Simulation summary

With r²SCAN+rVV10, we obtain for Ga3PAsSb in Imm2, no. 44 an electron effective mass m* of 0.07 m₀.

Calculations on SrBaSb4O12 in P2/m, no. 10 (under biaxial strain of -2.25% in the (001) plane) with GGA-PBE yield an electron effective mass m* of 0.42 m₀.

With PBE+D3(BJ), we obtain for Mo4S3Se4Te in Cm, no. 8 (uniaxial [010] strain of +1.6%) (remark: doubtful) an electron effective mass m* of 0.65 m₀.

Calculations on HfMoO5 in Pmn21 (at 4 GPa) with GGA-PBE yield an electron effective mass m* of 1.05 m₀.

With PW91, we obtain for CaCdSSe in Pmm2 an electron effective mass m* of 0.23 m₀.

With BLYP+D3, we obtain for Zn2Mg2S3Se in P3m1, no. 156 an electron effective mass m* of 0.20 m₀.

With optB88-vdW, we obtain for ZnMgSe2 in P3m1, no. 156 an electron effective mass m* of 0.14 m₀.

Calculations on HfSiC2 in P63mc, no. 186 with PBE+SOC yield an electron effective mass m* of 0.55 m₀.

With optB88-vdW, we obtain for GeSc2Se2Te2 in Imm2, no. 44 an electron effective mass m* of 0.47 m₀.

With GLLB-SC, we obtain for LiCO2 in P21/c, no. 14 (remark: doubtful) an electron effective mass m* of 3.45 m₀.

Calculations on Ge4Se3S in Cmc21, no. 36 with r²SCAN yield an electron effective mass m* of 0.23 m₀.

Calculations on VNbLi2F6 in R3, no. 146 (sheared by +1.12% between the [0001] and [11-20] axes) with r²SCAN (remark: doubtful) yield an electron effective mass m* of 5.57 m₀.

Calculations on La3Y3TaNbO14 in P1 with GGA-PBEsol (remark: doubtful) yield an electron effective mass m* of 1.61 m₀.

Calculations on AlGa2ScO6 in Cm, no. 8 (under biaxial strain of +1.5% in the (100) plane) with GGA-PBE yield an electron effective mass m* of 0.34 m₀.

With PBE+D3(BJ), we obtain for ZrSrO2Br2 in P4mm, no. 99 an electron effective mass m* of 0.94 m₀.

With GGA-PBEsol, we obtain for GeHfO4 in P312 an electron effective mass m* of 0.73 m₀.

Calculations on GaIn3O6 in R3, no. 146 (under biaxial strain of +0.75% in the (0001) plane) with GGA-PBEsol yield an electron effective mass m* of 0.16 m₀.

Calculations on SnMg2SiO6 in Cm, no. 8 with GGA-PBE yield an electron effective mass m* of 0.33 m₀.

With GGA-PBEsol, we obtain for Sn4Pt3PdTi4 in P-43m, no. 215 an electron effective mass m* of 1.31 m₀.

Calculations on AlAgK2Cl6 in Fm-3m, no. 225 (under biaxial strain of +1.6% in the (001) plane) with GGA-PBE yield an electron effective mass m* of 0.32 m₀.

Calculations on GeSi3O8 in P2/m, no. 10 (uniaxial [100] strain of -2.4%) with GGA-PBEsol yield an electron effective mass m* of 0.47 m₀.

Calculations on ZrGeO4 in P-4m2 with GGA-PBEsol yield an electron effective mass m* of 0.26 m₀.

Calculations on TiSiO4 in I41md (+0.75% biaxial strain in the (100) plane) with GGA-PBEsol yield an electron effective mass m* of 1.93 m₀.

With r²SCAN, we obtain for AlGa3N4 in Pm, no. 6 (sheared by +4.5% between the [010] and [001] axes) an electron effective mass m* of 0.22 m₀.

With GGA-PBEsol, we obtain for V2MgO6 in C2/m, no. 12 (at p = 2 GPa) (remark: doubtful) an electron effective mass m* of 1.57 m₀.

Calculations on AlGa2N3 in Cm, no. 8 (under biaxial strain of +3% in the (100) plane) with GGA-PBEsol yield an electron effective mass m* of 0.20 m₀.

With vdW-DF-C09, we obtain for Li2SbPO6 in R-3 an electron effective mass m* of 0.65 m₀.

With PBEsol+D3(BJ), we obtain for Au3Rb3Sb2 in R-3m, no. 166 (uniaxial [0001] strain of -2.25%) an electron effective mass m* of 0.16 m₀.

Experiment gives SiO2 (amorphous) an electron mass of 0.5 m_e (film, tunnelling effective mass, thermally grown thin oxide, Fowler-Nordheim tunnelling). With PBE+D3(BJ), we obtain for β-cristobalite SiO2 in Fd-3m, no. 227 (uniaxial [001] strain of -1.2%) an electron effective mass m* of 1.14 m₀.

Calculations on SnMgO2 in P4/nmm, no. 129 with LDA yield an electron effective mass m* of 0.39 m₀.

With GGA-PBEsol, we obtain for SnSi3O8 in Cmmm (on the lattice of GeSi3O8) an electron effective mass m* of 0.41 m₀.

With r²SCAN, we obtain for MgCdSSe in P3m1, no. 156 an electron effective mass m* of 0.19 m₀.